the transition state of the gas-phase addition WO2Cl2 + H2 → WH(O)(OH)Cl2, singlet path by ωB97X-D3(BJ) → modulus of the imaginary frequency ω‡ 1669 cm^-1, tungsten–hydrogen interatomic distance for the additional bond joining the reactants 1.88 Å, Mayer bond order (MBO) of the additional W–H bond linking the reactants 0.26, Hirshfeld group charge Q of the atoms originating from the first reactant -0.10 e